We ran transition-state theory on rev-vdW-DF2//r²SCAN+rVV10 on the reaction [C4H10O3P]H* + Hf(OtBu)4 → [C4H10O3P]Hf(OtBu)3* + tBuOH (Hf(OtBu)4 = tetrakis(tert-butoxo)hafnium) at a full inhibitor layer of butylphosphonic acid (bound by BuPO3H2 → PC4H10O3* + ½ H2; 5.7 per nm²) on clean Ru(0001) surface (1.57 nm² cell, gas at 10 Pa) (remark: not checked against measurements; from a constrained structure, not a true saddle; its electronic state is in doubt; the reference layer relaxed to a lower form; with estimated vibrations) and found that its Arrhenius activation energy of the reaction from the adsorbed state (250 °C) is 5.27 eV, its log10 of the rate constant of the reaction from the adsorbed state in s⁻¹ (250 °C) is -39.0 and its log10 of the reaction probability per collision (250 °C) is -53.5. When the aqueous cleavage of the Si-O bond of Si(OSiH3)2(SiH3)-OSiH3 (a cluster model of silicon's native oxide) by OH⁻ (3 further explicit waters, etchant at 1 mol/L, associative path) is calculated with r²SCAN-D4/SMD//B3LYP-D4 (remark: this method missed its lab check), the Gibbs energy barrier at 25 °C (largest rise from the reactants or any minimum reached first) is 39.9 kJ/mol and the log10 of the Eyring rate per bond in s⁻¹ (25 °C, 1 mol/L of etchant) is 5.8. We ran r2SCAN on grain-boundary Pd in bcc Mo, S3 (112)[1-10] symmetric tilt boundary (substituting for Mo 1.4 Å from the boundary plane, one solute atom per 0.73 nm²) (remark: this method missed its lab check) and found that its segregation energy from a substitutional site in bulk Mo (negative if bound) is -0.52 eV. We ran RPBE//r²SCAN+rVV10 on the etch step (*Si)3SiH + CF3(g) → (*Si)3Si• + CHF3(g) (CF3• taking H) on slab of Si(111) whose top-layer atoms are each capped with one H (1.15 nm² cell) (remark: not checked against measurements) and found that its adsorption energy before reaction (negative if bound) is 0.12 eV, its reaction energy (from the separated reactants to the separated products) is -1.18 eV, its reaction energy (from the separated reactants to the adsorbed products, before desorption) is -1.09 eV and its desorption energy of the gaseous product is -0.09 eV. We ran r²SCAN+rVV10 on an O atom (bonded to H and C, and to Ir of the surface) of intact adsorbed iPrOH on bare Ir(111) (coverage 0.98 per nm²) and found that its bond length O-H is 0.97 Å, its bond length O-C is 1.47 Å, its bond length O-Ir (to the surface) is 2.23 Å and its height above the adsorbate-free surface's top heavy atom is 2.3 Å. We ran PBEsol on perovskite CaHfO3 ((001) film at -3% biaxial strain, space group P21/m) (remark: not checked against measurements) and found that its lowest zone-center optical phonon (20-atom cell, no LO-TO splitting) is 75 cm-1 and its highest zone-center optical phonon (20-atom cell, no LO-TO splitting) is 830 cm-1. We ran LC-ωPBE-D3(BJ)/SMD//B3LYP-D4 with no outer waters on the aqueous equilibrium [In(H2O)6]³⁺ + C2H2O2S²⁻ ⇌ [In(C2H2O2S)(H2O)4]⁺ + 2 H2O (ligand, in any protonation state: thioglycolate) (remark: the same calculation in ωB97M-V/SMD missed its lab check; the method's mean absolute error on like measurements is 8.8 log units) and found that its log10 of the binding constant at 25 °C is 37.9. We ran r²SCAN+rVV10 on one V atom on free-standing pristine monolayer 1T-ZrS2 (where it lands) and found that its Bader charge of V is 1.24 e, its shortest V-S distance is 2.27 Å and its shortest V-Zr distance is 3.16 Å. We ran PBEsol on rescaled r²SCAN geometries on the complex of substitutional Ti_Al with off-centre F_Al in aluminum (Al) (Fm-3m, #225) (108-site supercell) (remark: not checked against measurements; takes r2SCAN's k-mesh correction, which is too large for this functional; may include binding to the vacancy beside F; the interaction reaches far, so further shells and periodic images may matter; may not be converged with the k-mesh; only an order of magnitude, with no vibrational entropy) and found that its log10 of the equilibrium pairing constant (the pairs' concentration over the product of the lone atoms', all per host atom, in dilute solution at 100 °C) is 2.5 and its log10 of the equilibrium pairing constant (the pairs' concentration over the product of the lone atoms', all per host atom, in dilute solution at 400 °C) is 1.9. We ran r²SCAN+rVV10//rev-vdW-DF2 on the reaction Ta((CH3)3CN)(N(CH3)2)* → Ta(N(CH3)2)* + (CH3)3CN* on Al-terminated Al3Ta(110) (remark: the same calculation in rev-vdW-DF2 missed its lab check) and found that its activation barrier from the adsorbed reactant is 1.89 eV. When the gas-phase reaction TiCp2Me2 + SiH4 → TiCp2HMe + SiH3Me is calculated with transition-state theory on ωB97M-V//PBE0-D3(BJ) (remark: not checked against measurements), the log10 of the rate per molecule in s⁻¹ under 100 Pa of the co-reactant (200 °C) is -12.9, the log10 of the rate per molecule in s⁻¹ under 100 Pa of the co-reactant (300 °C) is -10.4 and the log10 of the rate per molecule in s⁻¹ under 100 Pa of the co-reactant (400 °C) is -8.7. We ran RPBE on r²SCAN+rVV10 geometries on a wurtzite Al0.67Sc0.33N(0001) thin-film capacitor with its top and bottom Al(111) electrodes shorted together (8 cation planes thick, ordered alloy with zigzag chains of the rarer cation, fcc Al strained to fit the film, abrupt single-domain model, with 1/3 N removed and 1/3 O added for each outermost cation at its top interface) (remark: not checked against measurements; an electrode reconstructed) and found that its difference between the polarities in the two interfaces' mean electron barrier (polarized up minus down) is -0.29 eV and its energy difference between the polarities (polarized up minus down) is 0.37 J/m². When the Mg-N pair (Mg_Si–N_O) in alpha-quartz silica (charge +1, spin 1, about C1 symmetry, nucleus: Mg with 4 O at 1.84 to 2.19 Å, part of the defect, 3.49 Å from the atom with the most spin) is calculated with DD-PBE0 on HSE06 geometries, the quadrupole coupling eQVzz/h of ²⁵Mg is 22.3 MHz and the net spin on the atom (in its Voronoi cell) is 0.000 electrons. When an isolated pair of neutral Rb and La atoms (lowest electronic state found) is calculated with scalar-relativistic r²SCAN, the highest occupied orbital energy (2.4 Å apart) is -2.82 eV, the highest occupied orbital energy (2.6 Å apart) is -2.77 eV, the highest occupied orbital energy (2.8 Å apart) is -2.75 eV, the highest occupied orbital energy (3 Å apart) is -2.71 eV and the highest occupied orbital energy (3.25 Å apart) is -2.66 eV. We ran r²SCAN+rVV10 on t-Hf0.5Zr0.5O2:Gd (P42/nmc) with 12.5% Gd on the cation sublattice and 3.12% charge-compensating V_O on the O sublattice (clamped to the polar phase's (001) plane at 0% biaxial strain, in its own lowest orientation, one quasi-random Hf14Zr14Gd4O62 cell) (remark: the tetragonal cell is distorted, and is tetragonal only on average) and found that its effective coordination number of O is 3.4 and its mean bond length of O is 2.167 Å. When the Si-Si cleavage reaction between F⁻(aq) and the SiH2(SiH3)-SiH3 cluster model of silicon (3 further explicit waters, etchant at 1 mol/L, associative path) is calculated with B3LYP-D4/C-PCM (remark: this method missed its lab check; rough, as its top isn't a saddle), the Gibbs energy rise at 25 °C (between the two points that set ωB97M-V's barrier) is 124.5 kJ/mol.